## ordered In0.75Ga0.25P in I-42m, No. 121, neutral interstitial Cu atom, 32-atom cell, from the pure elements
hybrid DFT (HSE06) results
remark: doubtful: it includes the strain energy of another functional's geometry
formation energy: 1.97 eV

## HgZn4S3Se2 in Imm2, neutral Zn vacancy (site 4 of 4), 30-atom cell, from the pure elements
GAM results
remark: doubtful: it includes the strain energy of another functional's geometry
formation energy: 3.24 eV

## Ti2Hf2MoC5 in R-3m, No. 166, neutral interstitial B atom, 40-atom cell, from the pure elements
r2SCAN+SOC results
remark: doubtful: it includes the strain energy of another functional's geometry
formation energy: 2.47 eV

## Ag5BiTe6 in C2/m, No. 12, neutral Bi antisite on the Te site (site 2 of 2), 36-atom cell, from the pure elements
hybrid DFT (HSE06) results
remark: doubtful: it includes the strain energy of another functional's geometry
formation energy: 0.21 eV

## Ru2RhNi2Al5 in P4mm, No. 99, neutral vacancy on the Ru sublattice (14-fold site), 40-atom cell, from the pure elements
DFT (PBEsol) results
formation energy: 1.44 eV

## TiSn2Pt2Se10, neutral Se vacancy (next to 1 Pt and 2 Sn) in a sheet, 30-atom cell, from the pure elements
optB88-vdW results
remark: doubtful: it includes the strain energy of another functional's geometry
formation energy: 1.36 eV

## Zr7C3N4 in C2/m, No. 12, neutral vacancy on the Zr sublattice (site 1 of 4), 42-atom cell, from the pure elements
PET-OMAD-S (machine-learned potential) results
formation energy: 6.44 eV

## In2Al4P5Sb in P3m1, No. 156, neutral P antisite on the In site (next to 4 P), 36-atom cell, from the pure elements
r2SCAN+D4 results
remark: doubtful: it includes the strain energy of another functional's geometry
formation energy: 2.62 eV

## ordered Sn0.5Ge0.5Se2 in Pc, No. 7, neutral vacancy on the Se sublattice (site 3 of 4), 36-atom cell, from the pure elements
MS-B86bl results
remark: doubtful: it includes the strain energy of another functional's geometry
formation energy: 0.97 eV

## AgCu9 in Cmmm, No. 65, neutral interstitial C atom, 50-atom cell, Cu-rich
hybrid DFT (HSE06) results
remark: doubtful: it includes the strain energy of another functional's geometry
formation energy: 3.01 eV

## MgRu2Ge2 in P4/mbm, neutral Mg-on-Ge antisite, 30-atom cell, from the pure elements
DFT (r2SCAN) results
formation energy: -0.14 eV

## In5GaTe4Se2 in P3m1, No. 156, neutral vacancy on the Se sublattice (next to 6 In), 36-atom cell, from the pure elements
SevenNet-l3i5 (machine-learned potential) results
formation energy: 1.32 eV